DFT results

A C atom (in C4H10Al; bonded to 3 H and C; one of 2 alike) of reacted AlEt3 (split into C4H10Al (on Ir and O) and C2H5 (on O)) on Ir(111) surface with a 1/4 ML (2×2) oxygen overlayer in fcc hollow sites (coverage 0.98 × 10¹⁴ cm⁻²) was studied in PBEsol ΔSCF on r2SCAN+rVV10 geometries (remark: not checked against measurements; other products may be lower), where its core-level C 1s binding-energy shift (relative to C bonded to 3 H and C in gaseous AlEt3, after adding the adsorbate-free surface's work function) equals -0.66 eV.
Within r2SCAN ΔSCF on r2SCAN+rVV10 geometries, a C atom (in C8H10O2Ru; bonded to 2 H, C and Ru; one of 2 alike) of the adsorbed product of the step Ru(dmbd)(CO)3 → Ru(dmbd)(CO)2* + CO* (dmbd = 2,3-dimethylbutadiene) on adsorbate-free Mo (110) facet (coverage 0.89 × 10¹⁴ cm⁻²) (remark: not checked against measurements; the product may have lower forms) is found to have a core-level C 1s binding-energy shift (relative to C bonded to 2 H, C and Ru in gaseous Ru(dmbd)(CO)3, after adding the adsorbate-free surface's work function) of -1.61 eV, an initial-state part of the C 1s shift (relative to C bonded to 2 H, C and Ru in gaseous Ru(dmbd)(CO)3, after adding the adsorbate-free surface's work function) of 0.44 eV and a final-state (screening) part of the C 1s shift (relative to C bonded to 2 H, C and Ru in gaseous Ru(dmbd)(CO)3, after adding the adsorbate-free surface's work function) of -2.05 eV.
Within HSE06 ΔSCF on r2SCAN+rVV10 geometries, a C atom (in C5H9O2; bonded to 3 H and C; one of 3 alike) of reacted tBuCOOH (split into C5H9O2 (on Zr) and H (on O)) on hydroxylated monoclinic ZrO2(-111), with 4.5 bridging OH per nm² (coverage 0.75 per nm²) (remark: not checked against measurements; other products may be lower) is found to have a core-level C 1s binding-energy shift (relative to C bonded to 3 H and C in gaseous tBuCOOH) of -0.89 eV.
Within r2SCAN ΔSCF, H(i)–C(O) in beta-gallium sesquioxide (charge +1, on the O site with 3 Ga at 1.84 to 1.94 Å, atom: C with 1 O at 1.61 Å and 3 Ga at 1.93 to 1.98 Å, part of the defect) (remark: such values missed their lab check; less sure, as charge may have moved towards the hole) is found to have a C 1s core-level binding energy shift relative to interstitial C in charge state +4 of -7.88 eV and a C 1s XPS shift due to final-state effects (referenced to interstitial carbon in the +4 charge state) of -0.90 eV.
A C atom (bonded to 3 H and Hf) of intact adsorbed Hf(MeCp)2Me(OMe) on hydroxylated m-HfO2(-111) slab with 2.3 singly coordinated and 2.3 bridge-bonded OH groups per nm² of surface (coverage 0.76 × 10¹⁴ cm⁻²) was studied in HSE06 ΔSCF on r2SCAN+rVV10 geometries (remark: not checked against measurements), where its core-level C 1s binding-energy shift (relative to C bonded to 3 H and Hf in gaseous Hf(MeCp)2Me(OMe)) equals -0.52 eV.
Within PBEsol ΔSCF on r2SCAN+rVV10 geometries, a C atom (in C2H4; bonded to 2 H and C, and to N of the surface) of reacted C2H4 (inserted into a surface Si-N bond) on amorphous Si3N4 with 4.3 NH2 and 4.3 NH per nm² (coverage 0.86 per nm²) (remark: not checked against measurements; one small patch, and a learned potential made the glass; the surface is metastable, as it has a lower form; other products may be lower) is found to have a C 1s binding energy shift relative to C bonded to 2 H and C in gas-phase C2H4 of -1.89 eV.
Within PBEsol ΔSCF on r2SCAN+rVV10 geometries, a C atom (bonded to 2 H, N and C; one of 2 alike) of intact adsorbed SiH3(NEt2) on amorphous Al2O3 surface at a coverage of 7.2 OH per nm² (coverage 0.90 × 10¹⁴ cm⁻²) (remark: not checked against measurements; one small patch, and a learned potential made the glass; the surface is metastable, as it has a lower form) is found to have a core-level C 1s binding-energy shift (relative to C bonded to 2 H, N and C in gaseous SiH3(NEt2)) of -0.31 eV.
Within PBEsol ΔSCF on r2SCAN+rVV10 geometries, a C atom (in C6H15O3Si; bonded to 2 H, O and C; one of 3 alike) of the adsorbed product of the step O-H* + Si(OEt)4 → O-Si(OEt)3* + EtOH on α-cristobalite SiO2(101) with 4.9 single silanols per nm² (coverage 0.61 per nm²) (remark: not checked against measurements; the product may have lower forms) is found to have a core-level C 1s binding-energy shift (relative to C bonded to 2 H, O and C in gaseous Si(OEt)4) of 0.15 eV.
A C atom (in C2H6Si; bonded to 3 H and Si; one of 2 alike) of reacted SiMe3Cl (split into C2H6Si (on Ru), CH3 (on Ru) and Cl (on Al and Ru)) on bare RuAl(110) (coverage 1.00 per nm²) was studied in r2SCAN ΔSCF on r2SCAN+rVV10 geometries (remark: not checked against measurements; other products may be lower), where its binding-energy shift ΔEB of the C 1s level from that of C bound to 3 H and Si in gaseous (CH3)3SiCl after addition of the adsorbate-free surface's work function φ equals -1.92 eV, its initial-state part of the C 1s shift (relative to C bonded to 3 H and Si in gaseous SiMe3Cl, after adding the adsorbate-free surface's work function) equals 0.32 eV and its final-state (screening) part of the C 1s shift (relative to C bonded to 3 H and Si in gaseous SiMe3Cl, after adding the adsorbate-free surface's work function) equals -2.24 eV.
Within PBEsol ΔSCF on r2SCAN+rVV10 geometries, a C atom (in CO; bonded to O, and to 3 Rh of the surface) of reacted COS (split into CO (on Rh) and S (on Rh)) on bare Rh(111) (coverage 1.01 per nm²) (remark: not checked against measurements; other products may be lower) is found to have a carbon 1s binding energy plus the work function of the adsorbate-free surface, relative to the 1s binding energy of carbon bonded to oxygen and sulfur in COS vapor of -4.57 eV.
A C atom (in C7H9Ru; bonded to 3 H and C) of the adsorbed product of the step Ru(EtCp)2 → Ru(EtCp)* + EtCp* on Ru(0001) surface with a 1/4 ML p(2×2) oxygen adlayer in hcp hollow sites (coverage 0.99 × 10¹⁴ cm⁻²) was studied in RPBE ΔSCF on r2SCAN+rVV10 geometries (remark: not checked against measurements; the product may have lower forms), where its core-level C 1s binding-energy shift (relative to C bonded to 3 H and C in gaseous Ru(EtCp)2, after adding the adsorbate-free surface's work function) equals -0.26 eV.
Within r2SCAN ΔSCF on r2SCAN+rVV10 geometries, a C atom (bonded to H and 2 C; 3.0 Å above the adsorbate-free surface's top heavy atom) of intact adsorbed pyridine on clean C54 TiSi2(001) surface (coverage 0.64 × 10¹⁴ cm⁻²) (remark: not checked against measurements; the thin slab distorts; the surface is metastable, as it has a lower form) is found to have a core-level C 1s binding-energy shift (relative to C bonded to H and 2 C in gaseous pyridine, 1.39 and 1.39 Å from its heavy neighbours, after adding the adsorbate-free surface's work function) of -2.91 eV, an initial-state part of the C 1s shift (relative to C bonded to H and 2 C in gaseous pyridine, 1.39 and 1.39 Å from its heavy neighbours, after adding the adsorbate-free surface's work function) of 0.39 eV and a final-state (screening) part of the C 1s shift (relative to C bonded to H and 2 C in gaseous pyridine, 1.39 and 1.39 Å from its heavy neighbours, after adding the adsorbate-free surface's work function) of -3.30 eV.
Within r2SCAN ΔSCF on r2SCAN+rVV10 geometries, a C atom (in CH3; bonded to 3 H, and to 3 W of the surface; one of 2 alike) of reacted InMe3 (split into CH3In (on W) and 2 × CH3 (on W)) on adsorbate-free W (110) facet (coverage 0.88 × 10¹⁴ cm⁻²) (remark: not checked against measurements; other products may be lower) is found to have a C 1s core-level shift relative to C bonded to 3 H and In in gas-phase InMe3, with the work function of the adsorbate-free surface added of 0.02 eV, an initial-state part of the C 1s shift (relative to C bonded to 3 H and In in gaseous InMe3, after adding the adsorbate-free surface's work function) of 2.78 eV and a final-state (screening) part of the C 1s shift (relative to C bonded to 3 H and In in gaseous InMe3, after adding the adsorbate-free surface's work function) of -2.76 eV.
Within HSE06 ΔSCF on r2SCAN+rVV10 geometries, a C atom (bonded to O and Mo; C-O 1.14 Å, C-Mo 2.07 Å; one of 3 alike) of intact adsorbed Mo(CO)6 on clean Si(100)-p(2×2) with buckled dimers (coverage 0.85 × 10¹⁴ cm⁻²) (remark: not checked against measurements; at best metastable, as a reacted form is lower; less sure, as electrons probably drifted into a level that the hole pulls down) is found to have a core-level C 1s binding-energy shift (relative to C bonded to O and Mo in gaseous hexacarbonylmolybdenum) of -1.22 eV.
Within PBEsol ΔSCF on r2SCAN+rVV10 geometries, a C atom (in C4H12N, which has no bond to the surface; bonded to 3 H and C) of reacted BuNH2 (turned into C4H12N (with H from the slab, with no bond to the surface)) on hydroxylated anatase TiO2(001), with 4.7 terminal OH per nm² (coverage 0.78 per nm²) (remark: not checked against measurements; the real surface's full reconstruction is left out; other products may be lower) is found to have a core-level C 1s binding-energy shift (relative to C bonded to 3 H and C in gaseous BuNH2) of -0.27 eV.
Within PBEsol ΔSCF on r2SCAN geometries, B on C's site next to B on C's site in C (space group Fd-3m) (charge 0, atom: C with 4 C at 1.54 to 1.57 Å, 2.4 Å from the defect) (remark: such values missed their lab check) is found to have a ΔBE(C 1s) vs. defect-free bulk of 0.07 eV.